Simulation summary

At the harmonic transition-state theory on r2SCAN+rVV10//rev-vdW-DF2 level, the reaction cyclo[CCH(O)CH2CHCHCH]* + O* → cyclo[CCH(O)CHCHCHCH]* + OH* on Ru(10-11) (remark: the same calculation in rev-vdW-DF2 missed its lab check on barriers; a much lower path may exist) shows a common logarithm of the rate constant of the forward reaction in s⁻¹ per site, at 200 °C and unit coverages of -3.1, a common logarithm of the rate constant of the forward reaction in s⁻¹ per site, at 300 °C and unit coverages of -0.2, a common logarithm of the rate constant of the forward reaction in s⁻¹ per site, at 400 °C and unit coverages of 1.8 and a log10(k$_{rev}$/s⁻¹) at 300 °C, per site at unit coverages of -0.5.